{"formula": "PtTl on amorphous SiO2", "xc": "r2SCAN", "remark": "a learned potential made the glass", "effective work function [eV]": 3.80, "work function of the parted electrode [eV]": 3.83, "unrelaxed work of separation [J/m²]": 0.068}
{"formula": "orthorhombic Nb5B6(010)/tetragonal Sr3SiO5(101) interface", "xc": "r2SCAN+rVV10 with HSE06 band edges", "remark": "this method failed a lab check: a barrier's change between two metals on one substrate", "electron barrier [eV]": 1.72, "hole barrier [eV]": 3.90}
{"formula": "film of orthorhombic NiSi(001) on orthorhombic Ca2Ga2O5(110)", "xc": "r2SCAN+rVV10", "shortest distance across [Å]": 1.66, "interface dipole [eV]": 1.15}
{"formula": "hexagonal Mg(10-11)/cubic Sc4C3(110) interface", "xc": "r2SCAN+rVV10 with HSE06 band edges", "remark": "this method failed a lab check: a barrier's change between two metals on one substrate", "electron barrier [eV]": 0.486, "hole barrier [eV]": 0.483}
{"formula": "Ca2Ga2Se2S3", "sg": "P-3m1", "xc": "G0W0 with spin-orbit coupling", "calculated band gap [eV]": 2.37}
{"formula": "vertical HfSSe/PtS2 heterostructure of monolayers", "xc": "r2SCAN+rVV10 with HSE06 band edges", "electron barrier from the lower sheet into the upper [eV]": -0.519}
{"formula": "hexagonal Ti2GaC(0001)/monoclinic Nb2O5(100) interface", "xc": "r2SCAN+rVV10 with HSE06 band edges", "remark": "this method failed a lab check: a barrier's change between two metals on one substrate", "electron barrier [eV]": 0.337, "hole barrier [eV]": 3.77}
{"formula": "film of triclinic Nb2Se9(010) on hexagonal GdInO3(11-20)", "xc": "r2SCAN+rVV10", "work of separation [J/m²]": 0.624, "shortest distance across [Å]": 1.86, "interface dipole [eV]": 0.770}
{"formula": "single-layer PtS2/Ru(0001) interface", "xc": "r2SCAN+rVV10 with HSE06 band edges", "remark": "the sheet didn't stay whole; this method failed a lab check: a barrier's change between two contacts, against spectra", "electron barrier [eV]": 1.24, "hole barrier [eV]": 1.41}
{"formula": "hexagonal Ru(0001)/orthorhombic Cu2ZnSiS4(010) interface", "xc": "r2SCAN+rVV10 with HSE06 band edges", "remark": "this method failed a lab check: a barrier's change between two metals on one substrate", "electron barrier [eV]": 1.10, "hole barrier [eV]": 1.60}
{"formula": "Cmcm TlI(111) on Fd-3m Si(111)", "xc": "r2SCAN+rVV10", "shortest distance across [Å]": 2.58}
{"formula": "film of rock-salt NbN(100) on sulvanite-type Cu3VSe4(110)", "xc": "r2SCAN+rVV10", "remark": "this method failed a lab check: work of separation", "work of separation [J/m²]": 0.923}
{"formula": "film of tetragonal Nb5Se4(110) on rhombohedral Sb2TeSe2(0001)", "xc": "r2SCAN+rVV10", "remark": "this method failed a lab check: work of separation", "work of separation [J/m²]": 0.456}
{"formula": "cubic SrS(100)/K2NiF4-type Ba2ZrS4(001) heterojunction", "xc": "r2SCAN+rVV10 with HSE06 band edges", "valence offset (film less substrate) [eV]": -0.404, "conduction offset (film less substrate) [eV]": 1.65}
{"formula": "tetragonal Ba4As2O(001)/monoclinic La2SiO5(100) heterojunction", "xc": "r2SCAN+rVV10 with HSE06 band edges", "valence offset (film less substrate) [eV]": 3.02, "conduction offset (film less substrate) [eV]": -2.09}
{"formula": "Ru(0001) on KCl(110) (rock salt structure)", "xc": "r2SCAN+rVV10", "spacing [Å]": 2.70}